DFT results

compound	space group	case	theory	remark	result
dinickel germanide (Ni2Ge)	#189	Zn at the Ge position (Zn_Ge) (site 1 of 2), 1/9 substitution	GGA-PBEsol	-	DOS within ~0.4 eV of E_F 0.678 states/eV per atom
titanium(III) nitride (TiN)	-	Ni at the Ti position (Ni_Ti), 1/16 substitution	r2SCAN meta-GGA	-	DOS within ~0.4 eV of E_F 0.409 states/eV per atom; electron spin polarization in an energy window around E_F -5.19 %; cell spin magnetic moment 1.89 μB; maximum spin magnetic moment on a single atom 1.498 μB
Hf2 Se4 Ta1 Te2	#156	neutral vacancy on the Se sublattice (V_Se) (site 2 of 4), 36-site supercell	SCAN+rVV10	-	DOS within ~0.4 eV of E_F 0.413 states/eV per atom
S3 Sc4 Se1	#221	neutral vacancy on the Se sublattice (V_Se), 32-site supercell	GGA-PBEsol	-	DOS within ~0.4 eV of E_F 0.572 states/eV per atom
Ge1 La2 Ni4 Sb3	#115	-	MS0	-	DOS within ~0.4 eV of E_F 0.508 states/eV per atom
Ba1 In1 P1	#62	-	sX-LDA	-	DOS within ~0.4 eV of E_F 0.169 states/eV per atom
Mo3 Nb1 S4 Se4	#25	-	HSE06+D3(BJ)	-	DOS within ~0.4 eV of E_F 0.256 states/eV per atom
Pb1 Y2 Zn2	#127	-	GGA-PBEsol	-	DOS within ~0.4 eV of E_F 0.601 states/eV per atom
Hg2CuTi-type Mn2CoGe	-	Mg at the Mn position (Mg_Mn) (next to 4 Ge and 4 Mn), dopant: Mg, 12.5%	GGA-PBEsol	doubtful	DOS within ~0.4 eV of E_F 0.685 states/eV per atom; electron spin polarization in an energy window around E_F 52.62 %; cell spin magnetic moment 13.04 μB; maximum spin magnetic moment on a single atom 2.801 μB
Ag4 Al5 Ca2	#69	neutral vacancy on the Ca sublattice (V_Ca), 33-site supercell	vdW-DF2	-	DOS within ~0.4 eV of E_F 0.368 states/eV per atom
Ag1 Ba1 Mg1	#139	-	GGA-PBEsol	-	DOS within ~0.4 eV of E_F 0.786 states/eV per atom
Ca1 Mg6 Y1	#123	neutral Y-on-Mg antisite (Y_Mg) (site 2 of 2), 32-site supercell	r2SCAN meta-GGA	-	DOS within ~0.4 eV of E_F 0.693 states/eV per atom
Ga1 Ge3 Ir4 Y2	#115	neutral vacancy on the Ir sublattice (V_Ir) (site 3 of 3), 30-site supercell	GGA-PBEsol	-	DOS within ~0.4 eV of E_F 0.485 states/eV per atom
Ba2 Ga3 Sn5	#115	-	GGA-PBEsol	-	DOS within ~0.4 eV of E_F 0.446 states/eV per atom
Ca2Zn3InGa4	C222	-	GGA-PBEsol	-	DOS within ~0.4 eV of E_F 0.304 states/eV per atom
Ga2 Mo1 Ni9	#123	neutral vacancy on the Mo sublattice (V_Mo), 48-site supercell	BEEF-vdW	-	DOS within ~0.4 eV of E_F 0.929 states/eV per atom; electron spin polarization in an energy window around E_F -12.20 %; cell spin magnetic moment 3.117 μB; maximum spin magnetic moment on a single atom 0.149 μB